Pd6Ca2As3 (space group P-62m) by r²SCAN -> formation energy -0.77 eV/atom
PdFeNb2 (space group P4/mmm) by PBEsol -> formation energy -0.20 eV/atom
CaKBrI2 (space group P21/m) by LDA (remark: doubtful: it includes the strain energy of another functional's geometry) -> formation energy -2.11 eV/atom
Y4Ge2N (space group I4/mmm) by optB88-vdW (remark: doubtful: it includes the strain energy of another functional's geometry) -> formation energy -1.12 eV/atom
Sn2CaK2S4 (space group C2/m) by optPBE-vdW (remark: doubtful: it includes the strain energy of another functional's geometry) -> formation energy -1.24 eV/atom
Li2TeCl6 (space group P-31m) by r2SCAN+D3(BJ) -> formation energy -1.38 eV/atom
InGaAl2S4Se2 (space group Cm) by MACE-MPA-0+D3(BJ) (machine-learned potential) -> formation energy -0.82 eV/atom
SnGe2Si3C2 (space group Pm) by HSE06 (remark: doubtful: it includes the strain energy of another functional's geometry) -> formation energy 0.68 eV/atom
VNbTa2O10 (space group P-4m2) by HSE06 -> formation energy -2.77 eV/atom
Pt4Mo5 (space group I4/mmm) by optPBE-vdW (remark: doubtful: it includes the strain energy of another functional's geometry) -> formation energy -0.21 eV/atom
Zr5S4 (space group I4/m) by SOGGA11 (remark: doubtful: it includes the strain energy of another functional's geometry) -> formation energy -1.40 eV/atom
ReMo2WSe8 (space group Pm), free-standing 2D crystal, layer number N = 1 by rev-vdW-DF2 (remark: doubtful: it includes the strain energy of another functional's geometry) -> formation energy -0.37 eV/atom
Mo5Ta2 (space group I4/mmm) by r²SCAN -> formation energy -0.15 eV/atom
Al4Co6MoTi (space group I4/mmm) by r²SCAN -> formation energy -0.38 eV/atom
PdEuKO3 (space group C2/m) by r²SCAN (remark: doubtful: it includes the strain energy of another functional's geometry) -> formation energy -1.99 eV/atom
Ta4Mo3 (space group R-3m) by r²SCAN -> formation energy -0.18 eV/atom